Simulation summary

Task: estimate the r2SCAN meta-GGA result for Cd substituting for Si in CsCl-type RuSi (Pm-3m) (1 in 16).
Answer: cell parameter a 2.930 Å, mean dopant–neighbour distance over the 8 closest atoms 2.643 Å and per-atom volume change ΔV/V0 1.731 %

Task: estimate the BEEF-vdW result for tantalum tin selenide (Ta₂Sn₃Se₁₀) (P1̄, #2).
Answer: electronic density of states near the Fermi level (within about 0.4 eV) 0.265 states/eV per atom

Task: estimate the HSE06 hybrid DFT result for the (11-20) surface of MgGa (P-6m2) (7.9 Å film).
Answer: E_vac − EF 3.10 eV

Q: What does GGA-PBEsol give for a neutral oxygen-site vacancy (next to 1 Hf and 2 Ti) in HfTi₂SiO₈ (Cmm2, #35) (48-atom host supercell) (remark: doubtful: the moment doesn't fit the electron count, so bands are partly filled on this k-mesh)?
A: The net spin magnetic moment per cell is 1.778 Bohr magnetons and the maximum site-projected spin moment is 0.454 Bohr magnetons.